Calculated properties

| Compound | Space group | Method | Density of electronic states g(E) within roughly 0.2 eV on either side of the Fermi level [states/eV per atom] |
|---|---|---|---|
| Nb3CrC3 | R3m | SCAN | 0.271 |
| Al2 Co1 Ni1 | I4/mmm, #139 | TASK | 0.620 |